Simulation summary

1. Ca adatom on a free-standing 1H-WS2 monolayer with a nearest-neighbour S divacancy in the top layer, adsorbed from above, 79-atom sheet supercell: r2SCAN+rVV10 absolute HOMO level on the vacuum scale, atom side -4.53 eV, LUMO level, with the atom-side vacuum level as zero -3.93 eV
2. amorphous mixed oxide of indium, gallium and zinc in the atomic proportions 2:3:1, Ga atom (with a share of the trapped electrons; neighbours O at 1.85, 1.87 and 2.06 Å; nearest metal Ga at 2.47 Å; 1.79 Å from the defect) at an O vacancy holding one H (charge -1; as H on metal; the missing O was bonded to 1 In, 2 Ga and 1 Zn; nearest metals Ga at 1.6 Å, Ga at 1.8 Å, Zn at 2.5 Å, In at 2.8 Å and Ga at 3.3 Å): HSE06 ΔSCF on r2SCAN geometries (remark: not checked against measurements; a learned potential made the glass; metals trap two of the electrons, and in HSE06 such forms are almost never as stable as charge +1; without the cell's charged background, about 0.2 eV higher per unit of positive charge) Ga 2p core-level shift (CLS) from the mean Ga binding energy in the pristine film -0.40 eV
3. the gas-phase protolysis TiH2Cl2 + H2 → TiH3Cl + HCl: ωB97X-D3(BJ) bond length r(Ti–Cl) (reactant 1, reacting bond) 2.16 Å, Mayer's bond order for the reacting titanium-chlorine bond in the first-listed reactant 1.14, atomic charge of Ti in the first reactant from Hirshfeld population analysis 0.48 e, second-reactant H-H bond length for the bond that reacts 0.76 Å, MBO of the reacting H–H bond in reactant 2 1.00
4. amorphous InGaZnO4 of low density (5.24 g/cm³), O atom (of those within 4 Å) whose 1s level changes most at an O vacancy (charge +2): r2SCAN with a full core hole (remark: such values missed their lab check; a learned potential made the glass; some sites aren't minima in HSE06; most sites include a lasting rearrangement of the glass) mean O K-edge absorption onset over the 3 sites bonded to 2 In, 1 Ga and 1 Zn (cross-section threshold 0.25 Mb, 1 eV broadening, calibrated to the measured ZnO peak) 531.44 eV, O K-edge XANES onset at 0.25 Mb (mean of the 4 sites with 2 In and 1 Zn nearest neighbours, broadened by 1 eV, energy scale aligned to the measured ZnO peak) 531.15 eV, O K-edge XANES onset at 0.25 Mb (mean of the 3 sites with 2 In and 2 Zn nearest neighbours, broadened by 1 eV, energy scale aligned to the measured ZnO peak) 531.57 eV, mean O K-edge absorption onset over the 5 sites bonded to 1 In, 1 Ga and 1 Zn (cross-section threshold 0.25 Mb, 1 eV broadening, calibrated to the measured ZnO peak) 531.49 eV, mean O K-edge centroid energy for 35 sites (528–548 eV window, 1 eV broadening, calibrated against the experimental ZnO peak) 538.49 eV, centre of gravity of the oxygen K-edge X-ray absorption from 528 to 548 eV, with 1 eV broadening and the energy scale set by the measured ZnO peak, smallest of 35 site values 537.78 eV
5. LiNbO3-type lithium metatantalate, substitutional Pd impurity at the Li site, Δμ_i = 0 for all elements, relative to the elemental phases: rev-vdW-DF2 with HSE06 band edges (remark: not checked against measurements) formation energy for E_F in the middle of the band gap 4.91 eV, equilibrium charge state for a mid-gap Fermi level 1 e
6. gas-phase dissociative ionization e⁻ + NbCl5(OMe2) → NbCl4(OMe2)⁺ + Cl + 2 e⁻: r2SCAN-D4//ωB97X-D3(BJ) (remark: not checked against measurements) thermochemical reaction threshold ΔE(0 K) 10.19 eV
7. rearranged configuration of clean monoclinic ZrO2(001) after HBr adsorption at 11.2 molecules/nm², reaction HBr(g) → HBr(surface, split or whole), lateral cell area of 1.07 nm²: rev-vdW-DF2//r2SCAN+rVV10 (remark: not checked against measurements; a rebuilt layer, which a real surface needn't reach) integral reaction energy at this coverage, averaged from zero coverage -1.07 eV, average reaction energy from 8.4 per nm² to this coverage -0.56 eV
8. cubic scandium sesquioxide (Ia-3), In–vacancy pair moving on the Sc sublattice, path: the lowest for long-range travel, charge -3: DFT (r2SCAN) (remark: a rival form or path lies close; not checked against measurements) ΔP_min, lowest principal value of the transition-state elastic dipole tensor less the orientational average of the ground-state one (P > 0 for expansion) -8.4 eV, middle eigenvalue of ΔP = P_saddle − ⟨P_ground state⟩, with ⟨ ⟩ the average over orientations (positive for lattice expansion) 1.7 eV, max. principal value of the migration dipole tensor, transition state minus orientational average of the ground state (> 0 for expansion) 5.6 eV
9. cubic BN (F-43m) with O on 6.25% of the N sites (5.3×10²¹ cm⁻³), periodic array of neutral dopants, at the undoped r2SCAN lattice, no spin-orbit coupling: LAK on r2SCAN geometries (remark: not checked against measurements) spectral weight of the unfolded band at the Fermi surface 66 %, relative O weight in the band's Fermi-surface states 9.3 %, Fermi-surface band character from the original atom on the dopant site, before substitution 2.0 %
10. m-hafnium(IV) oxide, substitutional Mg impurity at the Hf site neighboring a Li interstitial defect, lowest-energy configuration for each charge state: DD-r2SCAN (remark: not checked against measurements) Ω_rel for q = -1 with E_F at the valence-band maximum 2.9 Å3, relaxation volume ΔV_rel of the -1 charge state, Fermi energy at the conduction band edge 1.7 Å3, gradient of formation energy against tensile biaxial strain, (001) plane, charge -1, p-type limit (E_F at VBM) -12 meV/%, linear coefficient of E_f(ε) for uniaxial stress in the [100] direction, ε > 0 in tension, charge state -1, ε_F at the VBM -69 meV/%
11. ordered GeSe0.25S0.75 (P-1), substitutional Er impurity at the Ge site, ordered alloy, Wyckoff position 2i, CN = 3 (S), d_avg = 2.44 Å, Δμ = 0 relative to the pure elements: r2SCAN+rVV10 with HSE06 band edges (remark: the guest's 4f shell is frozen; not checked against measurements) formation energy for E_F in the middle of the band gap -3.77 eV, equilibrium charge state for a mid-gap Fermi level 1 e
12. 4H-carborundum, substitutional Ti impurity at the Si site neighboring an O interstitial defect, 4H polytype, charge 0, on the C site with 4 Si at 1.88 to 1.90 Å and the Si site with 4 C at 1.88 to 1.89 Å, atom: Ti with 1 O at 1.91 Å and 4 C at 2.01 to 2.04 Å, part of the defect: r2SCAN ΔSCF (remark: such values missed their lab check, which had only other elements) Ti 2p XPS chemical shift vs. Ti on the Si site (q = 0) -0.19 eV, initial-state contribution to the Ti 2p core-level shift relative to substitutional Ti on the Si site in charge state 0 -0.22 eV, final-state component of the Ti 2p CLS (vs. Ti_Si with q = 0) 0.03 eV
13. O vacancy with 2 N replacing 2 neighboring O near the a-SiO2/a-InGaZnO4 interface (model 2), depth in a-InGaZnO4 = 1.3 Å, relative to interface 2: hybrid DFT (HSE06) (remark: one site in one model; shallow levels aren't counted; the defect moves or rebonds away from this site; includes a wider rearrangement of the stack; a more oxidized form may be more stable) stable charge state at the a-InGaZnO4 VBM 6 e
14. alpha-aluminum(III) oxide (R-3c), substitutional Ca impurity at the Al site neighboring a substitutional N impurity at the O site, charge 0, atom: Ca with 5 O at 2.10 to 2.42 Å and 1 N at 2.21 Å, part of the defect: DFT (r2SCAN) net Bader charge on Ca in the ground state 1.50 e
15. amorphous Ga-Zn oxide (Ga:Zn = 2:1), O atom (bonded to 2 Ga and 1 Zn; 3.23 Å from the defect) at interstitial H (charge +1; as a hydroxyl; nearest metals Ga at 2.3 Å, Ga at 2.6 Å, Ga at 2.7 Å, Ga at 3.1 Å and Ga at 3.3 Å): LAK on r2SCAN geometries (remark: such values missed their lab check; a learned potential made the glass; includes a lasting rearrangement of the glass) ¹⁷O quadrupolar coupling constant C_Q 6.04 MHz
16. GaN(10-10), with one OH on each top Ga and one H on each top N, after replacing 6.1 OH per nm² by F, reaction OH(surface) + HF(g) → F(surface) + H2O(g), 0.99 nm² cell: r2SCAN+rVV10 (remark: not checked against measurements) integral reaction energy at this coverage, averaged from zero coverage -0.26 eV, average reaction energy from 4.1 per nm² to this coverage -0.25 eV